Relaxed structures from a DFT study of a Ga vacancy near the interface of SiO2 on the polar faces of Al0.25Ga0.75N

They can include metastable forms and reference structures, such as a clean host or a free molecule. Learned potentials proposed many of the starting structures, and made any amorphous part.

A periodic cell (Al20Ga58H6N75O73Si33, charge +1, net moment 2 μB), relaxed in r2SCAN:
265
Lattice="11.4786 0 0 -0.4415 11.4701 0 0.8757 -0.6175 24.9292" pbc="T T T"
N 2.288 8.788 0.447
N 8.477 7.125 0.47
N 4.603 11.025 0.601
N 9.392 4.108 0.683
N 6.221 4.839 0.742
N 3.285 5.656 0.705
N 0.15 6.386 0.689
N 5.408 7.88 0.676
N 1.868 0.35 0.89
N 7.215 1.859 0.874
N 1.026 3.324 0.875
N 10.746 9.509 0.867
N 7.771 10.281 0.857
N 10.373 1.087 0.971
N 4.116 2.62 0.983
Ga 8.011 5.355 1.232
Ga 1.915 6.977 1.249
Ga 10.275 7.644 1.183
Ga 4.086 9.252 1.211
Ga 6.773 0.042 1.349
Ga 11.147 4.641 1.325
Ga 7.2 8.466 1.287
Al 1.051 10.003 1.288
Ga 3.715 0.779 1.363
Ga 9 2.35 1.406
Ga 2.781 3.922 1.425
Al 5.004 6.125 1.365
Al 9.473 10.808 1.43
Al 0.6 1.588 1.505
Ga 5.892 3.119 1.501
N 8.018 5.402 3.229
N 1.965 6.959 3.225
N 10.256 7.645 3.19
N 7.153 8.447 3.24
N 4.104 9.193 3.199
N 1.074 9.907 3.248
N 6.762 0.055 3.305
N 11.165 4.633 3.278
N 4.997 6.18 3.268
N 9.445 10.744 3.339
N 3.66 0.782 3.366
N 0.644 1.564 3.389
N 8.964 2.365 3.355
N 5.883 3.157 3.419
N 2.801 3.95 3.362
Ga 0.179 6.428 3.835
Ga 10.759 9.411 3.76
Ga 10.315 1.097 3.926
Ga 1.034 3.393 3.946
Ga 9.383 4.178 3.91
Al 6.3 4.935 3.908
Al 3.255 5.709 3.903
Ga 8.486 7.174 3.865
Al 5.413 7.953 3.853
Al 2.402 8.689 3.934
Ga 7.638 10.231 3.901
Ga 4.562 10.971 3.924
Ga 1.904 0.197 3.992
Ga 7.194 1.839 3.965
Ga 4.095 2.601 3.961
N 6.321 4.948 5.805
N 3.239 5.694 5.804
N 0.192 6.457 5.813
N 8.528 7.233 5.819
N 5.474 8.006 5.76
N 2.556 8.603 5.753
N 10.317 1.113 5.864
N 7.187 1.829 5.903
N 4.08 2.583 5.903
N 0.991 3.435 5.88
N 9.443 4.21 5.86
N 7.636 10.301 5.864
N 4.614 10.992 5.886
N 1.853 0.18 6.095
Al 11.181 4.702 6.44
Al 1.965 7 6.374
Ga 10.299 7.697 6.403
Al 4.151 9.218 6.401
Al 6.761 0.086 6.488
Ga 3.726 0.778 6.548
Ga 0.568 1.672 6.531
Ga 8.956 2.414 6.455
Ga 5.878 3.17 6.484
Ga 2.786 3.938 6.464
Ga 8.068 5.446 6.504
Ga 5.007 6.243 6.473
Ga 7.188 8.494 6.489
Ga 9.378 10.852 6.477
N 0.746 10.569 6.772
N 1.063 10.331 8.169
N 11.181 4.72 8.32
N 1.927 7.004 8.289
N 10.305 7.855 8.329
N 4.213 9.278 8.326
N 6.776 0.139 8.38
N 8.978 2.422 8.37
N 5.879 3.265 8.437
N 2.814 3.957 8.398
N 7.147 8.514 8.449
N 9.442 10.817 8.372
N 3.713 0.942 8.474
N 0.64 1.665 8.45
N 8.049 5.487 8.453
N 5.071 6.278 8.471
Ga 2.383 8.846 8.713
Ga 0.125 6.516 8.897
Ga 10.308 1.163 8.996
Ga 7.21 1.945 9.031
Al 4.138 2.737 8.961
Ga 9.421 4.206 9.016
Ga 3.288 5.732 9.007
Ga 10.796 9.612 9.017
Ga 7.654 10.309 9.008
Ga 4.581 11.07 9.042
Al 1.992 0.519 9.075
Ga 1.035 3.474 9.059
Al 6.329 4.993 9.123
Ga 8.526 7.286 9.082
Al 5.423 8.037 9.127
N 2.34 8.812 10.679
N 4.089 2.801 10.791
N 0.151 6.558 10.819
N 10.301 1.167 10.885
N 9.441 4.15 10.921
N 7.705 10.336 10.915
N 2.003 0.461 10.998
N 7.257 1.964 10.978
N 0.995 3.374 10.997
N 3.197 5.805 10.988
N 8.552 7.296 11.017
N 10.853 9.645 11.002
N 4.541 11.074 11.02
N 6.321 4.985 11.082
Al 1.88 7.063 11.055
N 5.339 8.122 11.114
Ga 6.802 0.159 11.53
Ga 3.834 1.072 11.539
Ga 11.202 4.745 11.514
Ga 9.443 10.877 11.542
Al 0.551 1.6 11.575
Al 9.021 2.421 11.567
Ga 5.826 3.139 11.585
Ga 8.166 5.458 11.648
Al 3.926 9.376 11.584
Ga 1.194 10.114 11.555
Ga 2.75 3.979 11.66
Ga 10.346 7.801 11.708
Ga 7.216 8.581 11.668
Ga 4.97 6.264 11.792
O 5.052 1.978 13.018
O 2.626 9.698 13.039
O 11.71 0.965 13.172
H 2.818 3.891 13.177
O 11.379 5.227 13.242
H 10.546 7.971 13.218
O 6.959 -0.016 13.294
O 9.313 2.156 13.251
O 8.686 5.286 13.36
O 7.512 8.94 13.436
O 4.979 6.049 13.611
O 9.088 11.052 13.728
Si 10.294 1.1 13.962
Si 7.49 10.429 14.04
Si 10.076 5.278 14.177
Si 5.188 2.286 14.636
O 3.283 7.718 14.601
Si 2.974 9.289 14.646
O 6.366 3.429 14.731
O 4.335 10.119 14.841
Si 4.136 6.375 14.952
O 3.71 2.732 15.118
O 10.158 4.028 15.19
O 2.996 5.249 15.25
O 10.076 6.59 15.158
O 10.623 1.48 15.492
O 6.878 10.47 15.549
O 5.604 1.041 15.564
O 1.143 3.263 15.666
Si 2.679 3.763 15.818
O 1.861 9.551 15.787
Si 5.333 10.931 15.833
O 7.737 5.603 15.861
Si 11.057 2.982 16
Si 7.105 4.089 16.033
O 5.038 6.61 16.317
Si 8.923 6.685 16.273
O 8.606 8.279 16.506
O 10.906 9.648 16.629
O 8.121 3.024 16.702
O 5.9 4.284 17.105
Si 0.953 9.385 17.145
Si 9.457 9.395 17.335
O 4.827 10.558 17.314
O 2.964 3.767 17.387
O 10.601 3.09 17.561
Si 5.566 5.776 17.644
O 8.609 10.756 17.599
O 9.443 6.186 17.725
O 1.064 7.921 17.883
Si 9.041 2.978 18.05
O 1.423 10.518 18.23
O 6.895 6.29 18.468
Si 3.114 4.601 18.742
O 4.364 5.637 18.706
O 8.849 1.596 18.843
O 9.855 8.91 18.835
Si 5.344 -0.468 18.873
Si 8.453 0.042 18.927
Si 8.402 5.785 18.904
O 8.543 4.172 19.042
O 1.805 5.528 18.965
O 6.877 -0.087 19.114
O 4.47 0.887 19.098
Si 1.362 7.058 19.253
Si 1.669 -0.384 19.754
O 3.386 3.427 19.811
O 4.429 9.722 19.771
O 2.082 1.168 19.953
O 2.583 7.806 20
Si 3.567 1.843 20.067
O 11.551 6.896 20.247
Si 9.928 9.84 20.171
O 8.636 10.792 20.243
O 11.174 10.858 20.178
O 8.876 6.498 20.27
Si 3.252 9.098 20.703
O 2.131 10.261 20.813
Si 10.162 7.124 21.034
O 10.006 8.716 21.316
O 4.314 1.857 21.501
O 5.776 -0.292 22.076
O 3.625 8.64 22.229
O 10.088 6.437 22.539
Si 5.223 1.119 22.587
O 5.348 4.15 23.205
O 1.547 7.265 23.24
O 6.125 8.606 23.172
O 11.462 4.23 23.274
O 2.744 4.644 23.33
O 6.419 1.886 23.385
O 10.184 1.858 23.402
O 8.766 4.056 23.383
O 7.382 6.216 23.378
O 1.544 0.841 23.53
O 4.658 6.567 23.532
Si 2.69 8.337 23.537
Ga 6.003 10.347 23.521
O 8.715 8.292 23.577
O 7.753 10.871 23.581
O 4.118 0.601 23.741
Ga 7.003 3.661 23.716
Ga 1.184 5.519 23.654
Si 8.94 6.702 23.652
O 1.981 9.814 23.69
O 10.339 10.303 23.668
Si 10.195 3.411 23.791
Si 4.195 5.024 23.828
Si 6.131 7.193 23.826
Ga 11.282 0.551 23.9
Si 2.71 -0.107 24.05
Si 8.853 9.816 24.008
H 8.053 1.215 24.777
H 1.926 2.661 24.779
H 11.577 9.005 24.774
H 5.084 2.009 24.896

A periodic cell (Al20Ga58H6N75O73Si33, charge +2, net moment 1 μB), relaxed in r2SCAN:
265
Lattice="11.4786 0 0 -0.4415 11.4701 0 0.8757 -0.6175 24.9292" pbc="T T T"
N 2.305 8.817 0.423
N 8.496 7.162 0.477
N 4.631 11.053 0.571
N 9.407 4.144 0.672
N 6.249 4.891 0.733
N 3.305 5.693 0.704
N 0.161 6.425 0.68
N 5.425 7.918 0.663
N 1.037 3.381 0.839
N 10.753 9.547 0.839
N 7.784 10.312 0.832
N 1.885 0.402 0.855
N 10.375 1.12 0.915
N 7.228 1.895 0.853
N 4.135 2.68 0.928
Ga 1.919 7.008 1.236
Ga 10.295 7.691 1.208
Ga 4.103 9.286 1.187
Al 1.054 10.049 1.243
Ga 6.8 0.075 1.343
Ga 3.75 0.833 1.295
Ga 11.158 4.684 1.329
Ga 8.045 5.397 1.253
Ga 7.225 8.503 1.293
Al 0.592 1.645 1.442
Ga 9.019 2.381 1.397
Ga 2.787 3.955 1.421
Al 5.023 6.169 1.369
Al 9.484 10.846 1.418
Ga 5.912 3.161 1.479
N 8.04 5.442 3.238
N 1.976 6.993 3.223
N 10.281 7.705 3.192
N 7.169 8.478 3.248
N 4.123 9.223 3.188
N 1.11 9.969 3.191
N 6.781 0.084 3.295
N 3.732 0.843 3.27
N 0.628 1.633 3.31
N 8.979 2.399 3.344
N 11.175 4.679 3.279
N 5.011 6.213 3.268
N 9.448 10.794 3.294
N 5.912 3.2 3.395
N 2.813 3.983 3.354
Ga 1.95 0.306 3.834
Al 2.403 8.739 3.813
Ga 10.791 9.492 3.804
Ga 10.328 1.118 3.923
Ga 4.128 2.643 3.936
Ga 1.034 3.425 3.941
Ga 9.397 4.203 3.92
Al 6.323 4.97 3.912
Al 3.267 5.737 3.894
Ga 0.169 6.472 3.857
Ga 8.522 7.216 3.882
Al 5.434 7.983 3.852
Ga 7.667 10.269 3.906
Ga 4.581 11.014 3.904
Ga 7.214 1.871 3.959
N 2.596 8.565 5.716
N 10.549 9.447 5.725
N 1.995 0.549 5.76
N 6.328 4.972 5.812
N 3.242 5.742 5.803
N 0.188 6.446 5.843
N 8.524 7.237 5.844
N 5.435 8.022 5.771
N 10.318 1.121 5.866
N 7.196 1.843 5.9
N 4.125 2.648 5.881
N 0.995 3.452 5.879
N 9.444 4.216 5.872
N 7.619 10.314 5.872
N 4.611 11.012 5.88
Al 1.919 6.931 6.436
Al 6.773 0.099 6.489
Ga 3.745 0.84 6.512
Ga 0.586 1.647 6.505
Ga 8.978 2.407 6.463
Ga 5.909 3.19 6.492
Ga 2.786 3.946 6.459
Al 11.179 4.697 6.458
Ga 8.078 5.456 6.518
Ga 5.017 6.245 6.501
Ga 10.306 7.699 6.484
Ga 7.195 8.509 6.501
Al 4.204 9.272 6.471
Ga 9.409 10.819 6.473
N 11.185 4.682 8.347
N 1.928 6.965 8.323
N 6.763 0.117 8.387
N 0.651 1.591 8.436
N 8.984 2.392 8.387
N 5.873 3.236 8.446
N 2.815 3.927 8.396
N 10.282 7.777 8.421
N 4.192 9.248 8.371
N 9.44 10.784 8.399
N 3.684 0.9 8.45
N 8.039 5.451 8.474
N 5.064 6.256 8.498
N 7.141 8.49 8.467
N 1.067 10.118 8.691
Ga 2.408 8.747 8.907
Ga 10.312 1.115 9.009
Ga 7.213 1.918 9.039
Al 4.129 2.693 8.958
Ga 9.417 4.175 9.029
Ga 3.282 5.691 9.043
Ga 0.124 6.473 8.966
Ga 7.656 10.293 9.02
Al 1.979 0.444 9.115
Ga 1.035 3.412 9.051
Al 6.322 4.959 9.137
Ga 8.513 7.245 9.114
Ga 10.738 9.54 9.108
Ga 4.568 11.058 9.059
Al 5.431 8.014 9.162
N 4.092 2.747 10.791
N 10.306 1.131 10.907
N 9.443 4.113 10.948
N 0.16 6.506 10.886
N 2.369 8.702 10.85
N 7.703 10.301 10.934
N 7.258 1.927 10.99
N 0.993 3.324 10.994
N 3.205 5.736 11.025
N 4.537 11.04 11.035
N 2.011 0.43 11.052
N 6.321 4.944 11.1
N 8.543 7.255 11.056
N 5.348 8.089 11.149
N 10.832 9.594 11.112
Al 1.882 6.971 11.217
Ga 6.8 0.122 11.54
Ga 11.209 4.687 11.535
Ga 3.832 1.032 11.58
Al 0.552 1.56 11.605
Al 9.019 2.376 11.588
Ga 5.825 3.095 11.592
Ga 1.197 10.076 11.609
Ga 9.431 10.849 11.595
Ga 2.756 3.908 11.663
Ga 8.152 5.427 11.661
Ga 7.218 8.554 11.7
Al 3.95 9.352 11.669
Ga 4.977 6.229 11.814
Ga 10.334 7.751 11.762
O 5.05 1.953 13.032
O 2.648 9.763 13.1
O 11.708 0.959 13.211
H 2.779 3.793 13.184
O 6.948 -0.061 13.307
O 9.308 2.138 13.277
O 11.396 5.152 13.273
H 10.532 7.878 13.279
O 8.717 5.222 13.369
O 7.532 8.913 13.465
O 4.988 6.022 13.63
O 9.085 11.038 13.747
Si 10.292 1.086 13.994
Si 7.495 10.405 14.062
Si 10.104 5.232 14.217
O 3.252 7.689 14.561
Si 5.188 2.257 14.652
Si 2.985 9.272 14.673
O 6.374 3.392 14.751
O 4.384 10.029 14.882
Si 4.12 6.358 14.953
O 3.715 2.715 15.133
O 10.163 3.999 15.238
O 2.979 5.228 15.233
O 10.077 6.562 15.164
O 10.613 1.455 15.529
O 5.587 1 15.568
O 6.9 10.462 15.575
O 1.147 3.229 15.695
Si 2.68 3.747 15.825
O 7.74 5.586 15.844
O 1.875 9.536 15.812
Si 5.348 10.897 15.853
Si 11.066 2.948 16.044
Si 7.105 4.072 16.048
O 5.013 6.607 16.322
Si 8.919 6.672 16.279
O 8.61 8.267 16.505
O 10.9 9.645 16.629
O 8.122 3.019 16.734
O 5.897 4.288 17.11
Si 0.945 9.382 17.153
Si 9.452 9.392 17.339
O 4.834 10.537 17.334
O 2.978 3.784 17.39
O 10.607 3.075 17.6
Si 5.563 5.781 17.647
O 8.601 10.749 17.613
O 9.441 6.169 17.728
O 1.055 7.921 17.891
Si 9.044 2.972 18.082
O 1.409 10.518 18.234
O 6.901 6.293 18.462
Si 3.116 4.62 18.744
O 4.372 5.648 18.721
O 9.851 8.903 18.838
Si 5.338 -0.444 18.874
Si 8.446 0.041 18.939
O 8.86 1.59 18.873
Si 8.402 5.782 18.915
O 1.809 5.544 18.968
O 6.866 -0.049 19.119
O 4.45 0.907 19.068
O 8.54 4.169 19.067
Si 1.362 7.069 19.261
Si 1.641 -0.374 19.748
O 3.37 3.443 19.813
O 4.429 9.771 19.811
O 2.048 1.183 19.918
Si 3.529 1.855 20.024
O 2.583 7.829 20.005
Si 9.913 9.837 20.173
O 11.149 10.869 20.176
O 8.881 6.496 20.28
O 11.558 6.9 20.257
O 8.609 10.771 20.253
Si 3.236 9.126 20.705
O 2.111 10.286 20.816
Si 10.168 7.128 21.038
O 10.006 8.718 21.319
O 4.261 1.84 21.47
O 5.904 -0.205 22.063
O 3.632 8.694 22.236
Si 5.197 1.151 22.543
O 10.113 6.457 22.552
O 6.124 8.622 23.137
O 5.362 4.144 23.206
O 1.571 7.278 23.212
O 6.378 1.993 23.304
O 8.816 4.105 23.348
O 11.502 4.238 23.26
O 2.761 4.656 23.334
O 10.185 1.889 23.382
O 7.403 6.215 23.385
O 1.555 0.872 23.49
O 4.709 6.553 23.495
Si 2.686 8.368 23.529
Ga 6.029 10.355 23.53
O 8.211 -0.572 23.558
Ga 1.196 5.544 23.648
O 8.698 8.308 23.567
O 10.346 10.321 23.616
O 4.145 0.564 23.691
Ga 7.065 3.82 23.718
Si 8.967 6.726 23.663
O 1.957 9.833 23.69
Si 10.229 3.437 23.782
Si 4.202 5.041 23.84
Si 6.159 7.219 23.816
Ga 11.284 0.571 23.857
Si 2.705 -0.084 24.021
Si 8.869 9.838 23.986
H 1.94 2.757 24.742
H 11.569 9.028 24.747
H 8.098 1.243 24.757
H 5.093 2.111 24.844

A periodic cell (Al20Ga58H6N75O73Si33, charge +1, net moment 2 μB), relaxed in r2SCAN:
265
Lattice="11.4786 0 0 -0.4415 11.4701 0 0.8757 -0.6175 24.9292" pbc="T T T"
N 2.299 8.818 0.433
N 8.488 7.157 0.475
N 4.625 11.051 0.565
N 9.399 4.141 0.675
N 6.237 4.879 0.738
N 3.293 5.698 0.707
N 0.154 6.427 0.685
N 5.42 7.915 0.669
N 1.032 3.382 0.837
N 10.749 9.546 0.835
N 7.778 10.309 0.831
N 1.877 0.403 0.859
N 10.37 1.122 0.916
N 7.222 1.89 0.859
N 4.131 2.684 0.941
Ga 8.026 5.39 1.238
Ga 1.916 7.008 1.234
Ga 10.285 7.69 1.202
Ga 4.1 9.287 1.181
Al 1.05 10.051 1.236
Ga 6.789 0.071 1.333
Ga 3.747 0.835 1.278
Ga 11.149 4.684 1.324
Ga 7.217 8.499 1.287
Al 0.588 1.647 1.437
Ga 9.009 2.379 1.393
Ga 2.784 3.96 1.414
Al 5.017 6.16 1.361
Al 9.478 10.846 1.409
Ga 5.908 3.157 1.489
N 8.033 5.44 3.235
N 1.969 6.994 3.227
N 10.274 7.705 3.189
N 7.163 8.477 3.246
N 4.117 9.222 3.19
N 1.103 9.969 3.188
N 6.775 0.081 3.292
N 3.728 0.842 3.266
N 0.623 1.635 3.307
N 8.974 2.397 3.343
N 11.169 4.678 3.277
N 5.004 6.212 3.268
N 9.443 10.793 3.289
N 5.907 3.197 3.406
N 2.806 3.984 3.354
Ga 1.947 0.307 3.823
Al 5.427 7.982 3.846
Al 2.396 8.74 3.81
Ga 10.785 9.491 3.797
Ga 10.323 1.117 3.916
Ga 4.12 2.642 3.931
Ga 1.029 3.425 3.936
Ga 9.389 4.202 3.913
Al 6.317 4.969 3.908
Al 3.261 5.738 3.89
Ga 0.163 6.471 3.851
Ga 8.515 7.213 3.875
Ga 7.662 10.267 3.899
Ga 4.575 11.013 3.897
Ga 7.209 1.866 3.957
N 1.994 0.547 5.75
N 2.583 8.572 5.717
N 10.547 9.443 5.718
N 6.322 4.973 5.81
N 3.236 5.744 5.802
N 0.182 6.444 5.84
N 8.517 7.236 5.84
N 5.426 8.023 5.77
N 10.316 1.117 5.861
N 7.192 1.84 5.899
N 4.119 2.648 5.88
N 0.991 3.449 5.875
N 9.439 4.213 5.868
N 7.616 10.312 5.868
N 4.607 11.012 5.878
Al 1.911 6.933 6.434
Al 6.769 0.097 6.486
Ga 3.74 0.839 6.506
Ga 0.584 1.643 6.499
Ga 8.975 2.404 6.457
Ga 5.904 3.19 6.487
Ga 2.781 3.946 6.456
Al 11.174 4.694 6.452
Ga 8.074 5.454 6.515
Ga 5.012 6.245 6.499
Ga 10.299 7.696 6.478
Ga 7.189 8.507 6.496
Al 4.196 9.273 6.47
Ga 9.407 10.816 6.467
N 11.183 4.68 8.339
N 1.924 6.965 8.32
N 6.76 0.114 8.384
N 3.679 0.897 8.447
N 0.65 1.588 8.432
N 8.982 2.388 8.379
N 5.87 3.235 8.442
N 2.812 3.926 8.393
N 10.278 7.774 8.415
N 4.186 9.246 8.371
N 9.437 10.781 8.394
N 8.036 5.448 8.469
N 5.06 6.254 8.497
N 7.137 8.488 8.463
N 1.065 10.115 8.701
Ga 2.403 8.745 8.912
Ga 10.31 1.112 9.002
Ga 7.211 1.917 9.033
Al 4.126 2.692 8.953
Ga 1.031 3.412 9.049
Ga 9.417 4.17 9.026
Ga 3.278 5.69 9.042
Ga 0.119 6.469 8.961
Ga 7.653 10.29 9.016
Al 1.976 0.44 9.115
Al 6.322 4.958 9.137
Ga 8.509 7.24 9.113
Ga 10.736 9.536 9.101
Ga 4.565 11.056 9.057
Al 5.429 8.012 9.161
N 4.092 2.743 10.786
N 10.306 1.128 10.9
N 9.436 4.112 10.935
N 0.157 6.502 10.879
N 2.369 8.695 10.858
N 7.702 10.3 10.93
N 7.257 1.926 10.983
N 0.993 3.324 10.991
N 3.203 5.734 11.022
N 4.536 11.038 11.034
N 2.01 0.428 11.052
N 6.318 4.944 11.097
N 8.539 7.252 11.051
N 5.347 8.088 11.148
N 10.83 9.59 11.109
Al 1.877 6.964 11.218
Ga 6.801 0.122 11.535
Ga 11.196 4.683 11.535
Ga 3.832 1.031 11.576
Al 0.551 1.562 11.598
Al 9.021 2.38 11.574
Ga 5.825 3.097 11.585
Ga 1.195 10.073 11.601
Ga 9.431 10.848 11.585
Ga 2.753 3.904 11.663
Ga 8.161 5.415 11.668
Ga 7.221 8.549 11.698
Al 3.951 9.349 11.671
Ga 4.978 6.223 11.81
Ga 10.329 7.743 11.756
O 5.053 1.962 13.032
O 2.659 9.765 13.105
O 11.708 0.967 13.207
H 2.798 3.789 13.18
O 6.947 -0.057 13.303
O 9.301 2.138 13.265
O 11.392 5.163 13.267
H 10.536 7.879 13.272
O 8.698 5.26 13.377
O 7.53 8.918 13.464
O 4.981 6.028 13.629
O 9.087 11.042 13.743
Si 10.288 1.093 13.985
Si 7.497 10.411 14.057
Si 10.084 5.245 14.198
O 3.258 7.697 14.576
Si 5.191 2.271 14.65
Si 2.996 9.28 14.681
O 6.373 3.409 14.751
O 4.394 10.039 14.891
Si 4.123 6.362 14.957
O 3.717 2.721 15.136
O 10.153 4.005 15.221
O 2.982 5.234 15.241
O 10.091 6.564 15.173
O 10.61 1.464 15.52
O 5.598 1.014 15.564
O 6.911 10.475 15.574
O 1.143 3.238 15.69
Si 2.678 3.752 15.827
O 1.891 9.547 15.824
O 7.743 5.599 15.872
Si 5.36 10.912 15.858
Si 11.058 2.962 16.029
Si 7.109 4.085 16.049
O 5.019 6.61 16.323
Si 8.935 6.677 16.284
O 8.63 8.275 16.513
O 10.921 9.657 16.638
O 8.119 3.021 16.731
O 5.899 4.29 17.113
Si 0.964 9.392 17.167
Si 9.472 9.398 17.346
O 4.852 10.56 17.34
O 2.974 3.779 17.392
O 10.604 3.082 17.588
Si 5.566 5.783 17.65
O 8.619 10.755 17.619
O 9.449 6.18 17.738
O 1.068 7.928 17.901
Si 9.043 2.978 18.076
O 1.429 10.529 18.246
O 6.899 6.296 18.471
Si 3.12 4.611 18.748
O 4.37 5.648 18.717
O 9.877 8.915 18.844
Si 5.357 -0.458 18.895
Si 8.464 0.042 18.948
O 8.858 1.596 18.87
Si 8.404 5.789 18.917
O 1.811 5.535 18.969
O 6.889 -0.079 19.14
O 4.479 0.895 19.108
O 8.543 4.175 19.064
Si 1.368 7.061 19.267
Si 1.677 -0.37 19.769
O 3.39 3.438 19.815
O 4.438 9.727 19.781
O 2.092 1.18 19.966
O 2.587 7.812 20.015
Si 3.576 1.857 20.073
Si 9.944 9.844 20.183
O 11.181 10.873 20.192
O 8.879 6.507 20.28
O 11.558 6.888 20.256
O 8.645 10.785 20.26
Si 3.259 9.107 20.709
O 2.139 10.271 20.823
Si 10.171 7.126 21.042
O 10.03 8.718 21.322
O 4.332 1.888 21.5
O 5.794 -0.262 22.058
O 3.644 8.661 22.233
O 10.102 6.445 22.548
Si 5.249 1.148 22.578
O 6.147 8.623 23.145
O 5.351 4.166 23.218
O 1.555 7.295 23.228
O 11.481 4.253 23.269
O 2.752 4.681 23.332
O 6.445 1.918 23.368
O 10.187 1.896 23.374
O 8.781 4.095 23.376
O 7.395 6.233 23.378
O 8.212 -0.575 23.549
O 1.55 0.865 23.486
O 4.676 6.592 23.525
Si 2.7 8.362 23.532
Ga 6.027 10.364 23.492
O 8.729 8.308 23.565
O 10.347 10.326 23.623
O 4.137 0.625 23.726
Ga 7.02 3.7 23.71
Ga 1.187 5.554 23.651
Si 8.953 6.72 23.659
O 1.995 9.841 23.686
Si 10.207 3.443 23.783
Si 4.204 5.056 23.829
Si 6.149 7.219 23.817
Ga 11.28 0.577 23.856
Si 2.718 -0.071 24.02
Si 8.866 9.838 23.984
H 1.938 2.759 24.74
H 11.566 9.025 24.742
H 8.06 1.248 24.762
H 5.106 2.116 24.857
